Computed values

At the PBEsol+DMFT at 600 K with a fixed double counting, paramagnetic level, Fe5B2 [C2/c] (double counting: fixed, bands: pbesol, kelvin: 600) shows a paramagnet's gap by DMFT of 0.0 eV, a mass enhancement by DMFT of 2.71, an electronic heat capacity coefficient γ by DMFT, per formula unit of 100.7 mJ/(mol K²), a lasting local moment by DMFT of 1.39 μB and an instantaneous local moment by DMFT of 2.183 μB.
At the r²SCAN level, the In4SeS5 (114) surface [Imma] shows a surface energy of 0.5 J/m².
According to r²SCAN, the (11-2) surface of TiV5 [C2/m] has a work function of 4.5 eV.
At the PBEsol level, Pr2Mn3CoGe4 [P-4m2] shows a bulk modulus of 120 GPa.
According to r²SCAN, Ag2CdGeSe4 [I-4] has an energy of formation of -0.4 eV per atom.
At the HSE06 level, Mg2GeSiP4 [I-4] shows a calculated band gap of 2.1 eV.
According to r²SCAN, Ti4VN4 [I4/m] has an energy of formation of -1.7 eV per atom.
According to r²SCAN+rVV10, the Ga2Se5 (20-1) surface [C2/m] has a surface energy of 0.1 J/m².
Measurements on Sr3AlAs3 (orthorhombic) find a density of 4.29 g/cm³ (200 K, from X-ray cell). According to r²SCAN+rVV10, Sr3AlAs3 [Cmce] has a density of 4.29 g/cm³, an energy above competing phases of -41 meV/atom and a cohesive energy of 3.96 eV/atom.
At the spin-polarised G0W0@HSE06 (with PBEsol+U's spin-orbit coupling added) level, CaVO2 [R-3m] shows a splitting of the conduction edge between the spins by G0W0 from HSE06 with spin-orbit coupling of 0.00 eV, a band gap by G0W0 from HSE06 with spin-orbit coupling of 3.71 eV and a margin from the conduction edge up to the lowest empty d level by G0W0 from HSE06 with spin-orbit coupling of 0.24 eV.
At the r²SCAN level, orthorhombic Ti3Sn shows an energy of formation of -0.3 eV per atom.
At the r²SCAN level, the ZnIn2SnP4 (001) surface [I-4] (remark: may be polar) shows a surface energy of 1.0 J/m².